* interstitial O at the asymmetric 48.9° Σ51 (1 4̄ 0)/(1̄0 2̄ 7) grain boundary in bcc Mo, number 3 of 121 candidate sites, most stable first, ranked by a machine-learned force field, solute areal density 0.81 nm⁻²: RPBE (remark: not checked against measurements; the solute changed the boundary's structure) segregation energy from its most stable site in bulk Mo (negative if bound) -2.63 eV